Calculated properties

GGA-PBEsol gives Co (space group P63/mmc) (under a constant hydrostatic pressure of 8 GPa, in tension along [2-1-10], other stresses relaxed, stress and strain counted from the hydrostatic state) a transverse strain (along [0001], at 1% tensile strain) of -0.2 %, a transverse strain (along [0001], at 2.5% tensile strain) of -0.4 %, a transverse strain (along [0001], at 5% tensile strain) of -0.9 %, a transverse strain (along [0001], at 6.2% tensile strain) of -1.1 %, a transverse strain (along [0001], at 7.5% tensile strain) of -1.4 % and a transverse strain (along [0001], at 8.4% tensile strain) of -1.6 %.
RPBE//rev-vdW-DF2 predicts that CH$_3$CH(CH$_3$)NCCHNC(CH$_3$)CH$_3$(a) → CH$_3$CH(CH$_3$)NCCH(a) + CH$_3$C(CH$_3$)N(a), CoSi(100), Co/Si termination (remark: the barrier may be too low, as DFT didn't follow the whole path) has an activation barrier from the adsorbed reactant of 1.37 eV and an energy of the transition state relative to the gas-phase reactant of 0.19 eV.
r2SCAN-D4//ωB97X-D3(BJ) predicts that the gas-phase dissociative electron attachment e⁻ + Se(CF3)Cl → Se(CF3)⁻ + Cl (remark: not checked against measurements) has a thermochemical threshold energy at 0 K of -0.26 eV.
ωB97M-V//ωB97X-D3(BJ) predicts that the gas-phase dissociation MgH(OiPr)⁺ → Mg(OiPr)⁺ (rearranged) + H (remark: not checked against measurements) has a dissociation energy at 0 K of 1.28 eV.
CCSD(T)//ωB97X-D3(BJ) gives the gas-phase dissociative ionization e⁻ + TeH(tBu) → TeH⁺ + tBu + 2 e⁻ (remark: not checked against measurements) a thermochemical threshold energy at 0 K of 11.03 eV.
r²SCAN predicts that an O atom (bonded to 1 In, 1 Ga and 1 Zn at 1.79 to 2.15 Å) in amorphous InGaZnO$_4$ with a low mass density of 5.24 g cm⁻³ (defect-free, melt-quenched sample 6) (remark: such values missed their lab check; a learned potential made the glass) has a quadrupole coupling C_Q of ¹⁷O of 3.96 MHz and a field-gradient asymmetry η of 0.57.
HSE predicts that interstitial H in HfO2 (space group Pca21) (charge 0, spin 1/2, about C1 symmetry, nucleus: O with 1 H at 1.05 Å and 3 Hf at 2.12 to 2.32 Å, 1.05 Å from the atom with the most spin) (remark: this charge is never the stable one; the electron may be partly the host's own) has a net p spin on the atom (in its PAW sphere) of 0.079 electrons.
r²SCAN predicts that Si-site C paired with Si-site Hf in beta-Si$_3$N$_4$ (charge -1, C1 but nearly Cs symmetry, local vibrational mode: the only one, mainly a stretch of N-C) has an isotope shift of the harmonic wavenumber (¹³C in place of ¹²C at the defect's C) of -26.7 cm-1 and an isotope shift of the harmonic wavenumber (¹⁵N in place of ¹⁴N at an N 1.38 Å from the defect's C) of -16.4 cm-1.
harmonic transition-state theory on RPBE//rev-vdW-DF2 predicts that SiFI(ads) → SiF(ads) + I(ads) on Si-terminated PtSi(011) (axes b < a < c) has a log10 of the forward rate constant in s⁻¹ (200 °C) of 11.6, a log10 of the forward rate constant in s⁻¹ (300 °C) of 11.8, a log10 of the forward rate constant in s⁻¹ (400 °C) of 11.9 and a log10 of the backward rate constant in s⁻¹ (300 °C, per site at unit coverages) of 7.7.
r2SCAN+rVV10 gives AlCl3 adsorbed on bare Ti(0001) (coverage 0.84 per nm², intact) (remark: may include a change of the slab's magnetic state; the slab's magnetism is unchecked; the slab's magnetism is probably much exaggerated; at best metastable, as a reacted form is lower in r2SCAN+rVV10) a shortest bond from adsorbate Al to surface Ti of 2.48 Å, a shortest bond from adsorbate Cl to surface Ti of 2.50 Å and a largest change in Al-Cl bond length on adsorption of 0.244 Å.
r²SCAN predicts that an O atom (bonded to 4 In; 3.99 Å from the defect) at an O vacancy (charge +2; the missing O was bonded to 3 In and 1 Zn; nearest metals Zn at 2.1 Å, In at 2.2 Å, In at 2.8 Å, In at 2.9 Å and Ga at 3.1 Å) in amorphous In-Ga-Zn-O (In:Ga:Zn = 2:1:1) (remark: such values missed their lab check; a learned potential made the glass; includes a lasting rearrangement of the glass) has a quadrupole coupling C_Q of ¹⁷O of -1.24 MHz and a field-gradient asymmetry η of 0.85.
LAK on r2SCAN geometries gives an O atom (neighbours Ga at 1.84 Å (which has 4 O), Zn at 1.94 Å (4 O), Zn at 1.94 Å (4 O); 2.58 Å from the defect) at an O vacancy holding one H (charge -1; as H on metal; the missing O was bonded to 1 In and 2 Zn; nearest metals Zn at 1.9 Å, Zn at 2.3 Å, Zn at 2.9 Å, In at 2.9 Å and Zn at 3.3 Å) in amorphous In-Ga-Zn-O (In:Ga:Zn = 1:1:2) (remark: such values missed their lab check; a learned potential made the glass; it may ionize in a larger cell; metals trap two of the electrons, and in HSE06 such forms are almost never as stable as charge +1; includes a lasting rearrangement of the glass) a quadrupole coupling C_Q of ¹⁷O of 3.99 MHz and a field-gradient asymmetry η of 0.55.